Calculated properties

Compound, Space group, System, expt., Functional, Remark, Result
CsCl-type lithium auride, Pm-3m, 1:1 superlattice, -, DFT-PBEsol, -, electronic DOS in a window of about ±0.4 eV centered on the Fermi energy 0.244 states/eV per atom
Ga4InP5, R3m, -, -, DFT-r2SCAN, -, formation energy per atom -0.47 eV/atom
Hf2SrBa3S8, C2, -, -, DFT-HSE06, -, volume per atom 30.5 A^3/atom
Mg3BeS4, I-42m, -, -, GW (G0W0@r²SCAN), -, "calculated direct gap Eg,dir 5.172 eV"
BaGa, R-3m, +1.5% uniaxial strain along [11-20], -, PET-OMat-S (machine-learned potential), -, "strain-induced change in total energy 1.156 meV per atom; uniaxial stress (+ tensile, − compressive) 0.574 GPa"
AuInSb2, Cmmm, -, -, mBEEF, -, electronic DOS in a window of about ±0.2 eV centered on the Fermi energy 0.534 states/eV per atom; Fermi-surface average of vF 7.157 10⁵ m/s
InAl3N2P2, P3m1, -, -, AM05, -, volume per atom 16.1 A^3/atom
epsilon-indium monoselenide, -, "under uniaxial strain of +1.5% in the [11-20] direction, other dimensions fixed", -, r²SCAN+D3(BJ), -, lowest optical phonon frequency at Γ (imaginary shown as negative) 16.46 cm⁻¹
AlLaSn, I4/mmm, -, -, HISS, "doubtful: the average over energy may be far from the value at the Fermi level itself, and can even change the other way", electronic DOS in a window of about ±0.2 eV centered on the Fermi energy 0.454 states/eV per atom
SnWMoS6, Cm, +2% uniaxial strain along [010], -, r²SCAN+D3(BJ), -, "strain-induced change in total energy 4.542 meV per atom; uniaxial stress (+ tensile, − compressive) 3.633 GPa"
beryllium telluride, F-43m, "under uniaxial strain of +1.5% in the [001] direction, other dimensions fixed", unstrained BeTe (F-43m): band gap 2.8 eV, DFT-PBEsol, -, calculated bandgap 1.76 eV
hexabromodisilane, R-3, P = 3 GPa, -, GW (G0W0@HSE06), -, "calculated direct gap Eg,dir 6.674 eV"
CuBaGe, P-6m2, -, -, mBEEF, -, calculated bandgap 0.00 eV
oxygen, Cmcm, P = 1.5 GPa, -, r²SCAN+D3(BJ), -, volume per atom 10.7 A^3/atom
Cd2SiGePSbAs2, P1, -, -, DFT-HSE06, -, harmonic mean of the directional hole effective masses 0.142 m0; alloy formation enthalpy from the C2 parent compounds Cd2Si2PSbAs2 and Cd2Ge2PSbAs2 -0.133 meV per atom
Ta3MoGeP3, Amm2, -, -, PET-OMAD-S (machine-learned potential), -, lowest optical phonon frequency at Γ (imaginary shown as negative) 93.86 cm⁻¹